Calculated properties

[HSE06 on r²SCAN geometries] amorphous In-Ga-Zn oxide (In:Ga:Zn = 2:2:1), Ga atom (bonded to 4 O at 1.82 to 1.84 Å), defect-free, quenched sample 4 (remark: such values missed their lab check; a learned potential made the glass): quadrupole coupling C_Q of ⁷¹Ga = -16.1 MHz
[HSE06 on r²SCAN geometries] InGaZnO4 quenched into the amorphous state at 270 K ps⁻¹, Ga atom (bonded to 4 O at 1.80 to 1.87 Å), defect-free, quenched sample 4 (remark: such values missed their lab check; a learned potential made the glass): quadrupole coupling C_Q of ⁷¹Ga = -12.1 MHz
[HSE06 on r²SCAN geometries] Ga2O3 with an amorphous structure, Ga atom (bonded to 4 O; 3.58 Å from the defect) at interstitial H (charge +1; as a hydroxyl; nearest metals Ga at 2.4 Å, Ga at 2.5 Å, Ga at 2.6 Å, Ga at 2.7 Å and Ga at 3.2 Å) (remark: such values missed their lab check; a learned potential made the glass; the sign means little, as η is near 1): quadrupole coupling C_Q of ⁷¹Ga = -17.4 MHz
[r²SCAN] amorphous oxide of Ga and Zn in the atomic ratio 2:1, Ga atom (bonded to 4 O; 2.01 Å from the defect) at an O vacancy (charge +2; the missing O was bonded to 3 Ga; nearest metals Ga at 2.0 Å, Ga at 2.2 Å, Ga at 2.4 Å, Zn at 3.1 Å and Ga at 3.1 Å) (remark: such values missed their lab check; a learned potential made the glass; the sign means little, as η is near 1): quadrupole coupling C_Q of ⁷¹Ga = -12.7 MHz, field-gradient asymmetry η = 0.95
[r²SCAN] a-InGaZnO (In:Ga:Zn = 1:2:1), Ga atom (with a share of the trapped electrons; neighbours O at 1.89, 1.94 and 1.95 Å; nearest metal In at 2.81 Å; 1.81 Å from the defect) at an O vacancy holding one H (charge -1; as H on metal; the missing O was bonded to 1 In, 2 Ga and 1 Zn; nearest metals Ga at 1.8 Å, In at 2.0 Å, In at 2.2 Å, Zn at 2.5 Å and In at 3.2 Å) (remark: such values missed their lab check; a learned potential made the glass; the structure isn't a minimum in HSE06; metals trap two of the electrons, and in HSE06 such forms are almost never as stable as charge +1): quadrupole coupling C_Q of ⁷¹Ga = -18.1 MHz, field-gradient asymmetry η = 0.57
[LAK on r²SCAN geometries] amorphous In-Ga-Zn oxide (In:Ga:Zn = 4:2:3), Ga atom (bonded to 5 O; 2.48 Å from the defect) at interstitial H (charge +1; as a hydroxyl; nearest metals Zn at 2.3 Å, In at 2.4 Å, Ga at 2.5 Å, Zn at 2.7 Å and In at 3.0 Å) (remark: such values missed their lab check; a learned potential made the glass; includes a lasting rearrangement of the glass): quadrupole coupling C_Q of ⁷¹Ga = 14.4 MHz
[LAK on r²SCAN geometries] amorphous In-Ga oxide (In:Ga = 1:1), Ga atom (bonded to 4 O; 3.54 Å from the defect) at an O vacancy (charge 0; the missing O was bonded to 2 In and 1 Ga; nearest metals In at 1.8 Å, In at 2.3 Å, Ga at 3.0 Å, Ga at 3.1 Å and Ga at 3.3 Å) (remark: such values missed their lab check; a learned potential made the glass): quadrupole coupling C_Q of ⁷¹Ga = -17.7 MHz
[r²SCAN] a-InGaZnO (In:Ga:Zn = 1:4:1), Ga atom (bonded to 4 O; 3.33 Å from the defect) at an O vacancy holding one H (charge -1; as H on metal; the missing O was bonded to 3 Ga; nearest metals Ga at 1.8 Å, Ga at 2.2 Å, Ga at 2.4 Å, Ga at 2.8 Å and Zn at 3.2 Å) (remark: such values missed their lab check; a learned potential made the glass; it may ionize in a larger cell; metals trap two of the electrons, and in HSE06 such forms are almost never as stable as charge +1): quadrupole coupling C_Q of ⁷¹Ga = -23.9 MHz, field-gradient asymmetry η = 0.83
[HSE06 on r²SCAN geometries] a-InGaZnO (In:Ga:Zn = 2:1:1), Ga atom (bonded to 6 O at 1.87 to 2.13 Å), defect-free, quenched sample 4 (remark: such values missed their lab check; a learned potential made the glass): quadrupole coupling C_Q of ⁷¹Ga = -16.4 MHz
[HSE06 on r²SCAN geometries] a-InGaZnO (In:Ga:Zn = 2:3:1), Ga atom (bonded to 5 O; 3.05 Å from the defect) at interstitial H (charge +1; as a hydroxyl; nearest metals Ga at 2.4 Å, Ga at 2.7 Å, In at 2.7 Å, Zn at 2.8 Å and Ga at 2.9 Å) (remark: such values missed their lab check; a learned potential made the glass): quadrupole coupling C_Q of ⁷¹Ga = 20.0 MHz
[r²SCAN] amorphous In-Ga-Zn oxide (In:Ga:Zn = 2:1:2), Ga atom (bonded to 4 O; 2.76 Å from the defect) at an O vacancy holding two H (charge +2; as one H on metal and a hydroxyl; the missing O was bonded to 1 In, 1 Ga and 2 Zn; nearest metals Zn at 1.8 Å, Zn at 2.0 Å, Ga at 2.2 Å, In at 2.9 Å and Zn at 3.3 Å) (remark: such values missed their lab check; a learned potential made the glass): quadrupole coupling C_Q of ⁷¹Ga = -13.2 MHz, field-gradient asymmetry η = 0.69
[r²SCAN] a-InGaZnO (In:Ga:Zn = 3:1:2), Ga atom (bonded to 4 O; 3.50 Å from the defect) at an O vacancy holding one H (charge -1; as H on metal; the missing O was bonded to 4 In; nearest metals In at 1.9 Å, In at 2.0 Å, In at 2.3 Å, In at 2.3 Å and Ga at 3.5 Å) (remark: such values missed their lab check; a learned potential made the glass; metals trap two of the electrons, and in HSE06 such forms are almost never as stable as charge +1): quadrupole coupling C_Q of ⁷¹Ga = 11.8 MHz, field-gradient asymmetry η = 0.78